Computed values

crystal & space group & system & method & remark & result \\
\hline
C1 Pb2 Si1 & R3m, #160 & - & LDA & - & density of states within about 0.2 eV of the Fermi energy 0.324 states/eV per atom; ⟨vF⟩ 6.654 10⁵ m/s \\
Al1 P3 Sc2 & P-6m2, #187 & - & RPBE & - & density of states within about 0.2 eV of the Fermi energy 0.179 states/eV per atom \\
N1 Si1 Ti2 & R-3m, #166 & +1.5% biaxial strain in the (11-20) plane & r²SCAN & - & density of states within about 0.2 eV of the Fermi energy 0.640 states/eV per atom; ⟨vF⟩ 4.104 10⁵ m/s; strain energy Es 5.132 meV per atom; mean in-plane normal stress in the tension-positive convention 4.489 GPa \\
TiSe2 (titanium diselenide) & P63/mmc, #194 & at 2 GPa & optB88-vdW & doubtful & density of states within about 0.2 eV of the Fermi energy 0.281 states/eV per atom \\
Ti2InC MAX phase & - & -1.5% biaxial strain in the (11-20) plane & PBEsol & - & density of states within about 0.2 eV of the Fermi energy 0.305 states/eV per atom; strain energy Es 6.891 meV per atom; mean in-plane normal stress in the tension-positive convention -5.003 GPa \\
Cr3 Re1 & P4/mmm, #123 & - & PBEsol & - & density of states within about 0.2 eV of the Fermi energy 1.051 states/eV per atom; ⟨vF⟩ 3.510 10⁵ m/s \\
Mo1 O6 Te1 & P4/mmm, #123 & - & LDA & doubtful & density of states within about 0.2 eV of the Fermi energy 0.134 states/eV per atom \\
Hf1 S4 V1 & - & two-dimensional structure, +1.6% uniaxial strain in its plane, at right angles to a shortest lattice vector & LDA & - & density of states within about 0.2 eV of the Fermi energy 0.531 states/eV per atom; spin polarization around the Fermi energy 62.27 %; maximum atom-resolved spin moment 0.821 μB \\
VSi2 (vanadium disilicide) & I4/mmm, #139 & - & optB88-vdW & - & density of states within about 0.2 eV of the Fermi energy 0.410 states/eV per atom \\
calcite-type vanadium borate & R-3c, #167 & - & PBEsol & - & density of states within about 0.2 eV of the Fermi energy 0.435 states/eV per atom; spin polarization around the Fermi energy 100 %; maximum atom-resolved spin moment 1.903 μB \\
gamma'-molybdenum monocarbide & P63/mmc, #194 & on the lattice of MoN & PBE & - & density of states within about 0.2 eV of the Fermi energy 0.328 states/eV per atom \\
Cr1 Nb1 S4 & - & two-dimensional structure & optB86b-vdW & not the ground state & density of states within about 0.2 eV of the Fermi energy 0.519 states/eV per atom; spin polarization around the Fermi energy 36.57 %; maximum atom-resolved spin moment 2.541 μB \\
Au6 Cu1 In2 Pd1 & P3m1, #156 & - & AM05 & doubtful & density of states within about 0.2 eV of the Fermi energy 0.345 states/eV per atom \\
Au2 Bi4 Lu1 Y1 & P4mm, #99 & - & PBEsol & - & density of states within about 0.2 eV of the Fermi energy 0.406 states/eV per atom \\
C2 Si1 Ti1 & Pmm2, #25 & - & rSCAN & - & density of states within about 0.2 eV of the Fermi energy 0.336 states/eV per atom; ⟨vF⟩ 5.263 10⁵ m/s \\
β-diplatinum silicide & - & +1.5% uniaxial strain along [1-100] & PBE & - & density of states within about 0.2 eV of the Fermi energy 0.198 states/eV per atom \\
N3 Ti1 W1 Zr1 & P3m1, #156 & - & PBE & - & density of states within about 0.2 eV of the Fermi energy 0.481 states/eV per atom \\
Ag1 Cu1 In1 & P3m1, #156 & - & PBE & - & density of states within about 0.2 eV of the Fermi energy 0.272 states/eV per atom; ⟨vF⟩ 10.86 10⁵ m/s \\
AlB2-type NbB2 & P6/mmm & - & r²SCAN & - & density of states within about 0.2 eV of the Fermi energy 0.329 states/eV per atom; ⟨vF⟩ 8.416 10⁵ m/s \\
Fe1 Mn1 Ni1 Pt1 & Pmmm, #47 & +1.5% biaxial strain in the (001) plane & SCAN & - & density of states within about 0.2 eV of the Fermi energy 0.536 states/eV per atom; ⟨vF⟩ 4.590 10⁵ m/s; spin polarization around the Fermi energy -39.68 %; maximum atom-resolved spin moment 3.841 μB \\
TiNiGe2Si2 & C2 & at 5 GPa & PBEsol & - & density of states within about 0.2 eV of the Fermi energy 0.567 states/eV per atom \\
MoN (molybdenum mononitride) & P63mc, #186 & - & r²SCAN & - & density of states within about 0.2 eV of the Fermi energy 0.684 states/eV per atom; ⟨vF⟩ 3.886 10⁵ m/s \\
CuAlO2 (copper aluminum oxide) & I-42d, #122 & +0.8% biaxial strain in the (001) plane & PBE & doubtful & density of states within about 0.2 eV of the Fermi energy 0.069 states/eV per atom \\
Pd1 Pt1 W1 & Imm2, #44 & - & PBE & - & density of states within about 0.2 eV of the Fermi energy 0.559 states/eV per atom; ⟨vF⟩ 5.126 10⁵ m/s \\
Cu1 Ni1 Rh1 & I4mm, #107 & -1% biaxial strain in the (001) plane & LDA & - & density of states within about 0.2 eV of the Fermi energy 1.628 states/eV per atom; ⟨vF⟩ 2.234 10⁵ m/s; spin polarization around the Fermi energy -14.60 %; maximum atom-resolved spin moment 0.357 μB \\
B2 CoGa & - & +0.8% uniaxial strain along [111] & PBEsol & - & density of states within about 0.2 eV of the Fermi energy 0.618 states/eV per atom; ⟨vF⟩ 2.569 10⁵ m/s; strain energy Es 0.815 meV per atom; axial stress under uniaxial loading (tensile positive) 2.584 GPa \\
Ge2 Pb1 Sn1 & Pmm2, #25 & +4.5% shear strain between [010] and [100] & r²SCAN & - & density of states within about 0.2 eV of the Fermi energy 0.150 states/eV per atom; strain energy Es 3.422 meV per atom; τ 0.798 GPa \\
Pt2Si3 & P63/mmc & - & LAK & - & density of states within about 0.2 eV of the Fermi energy 0.253 states/eV per atom \\
B1 Ga1 Sb1 Ti6 & P-6, #174 & at 8 GPa & PBEsol & - & density of states within about 0.2 eV of the Fermi energy 0.641 states/eV per atom \\
Re1 S1 Te1 & P-6m2, #187 & - & PBE & - & density of states within about 0.2 eV of the Fermi energy 0.879 states/eV per atom \\
Au3AgIn & P3m1 & -1% biaxial strain in the (0001) plane & LDA & - & density of states within about 0.2 eV of the Fermi energy 0.327 states/eV per atom; strain energy Es 2.319 meV per atom; mean in-plane normal stress in the tension-positive convention -1.946 GPa \\
Rh1 Ru1 & R-3m, #166 & - & PBE & - & density of states within about 0.2 eV of the Fermi energy 0.995 states/eV per atom; ⟨vF⟩ 6.334 10⁵ m/s \\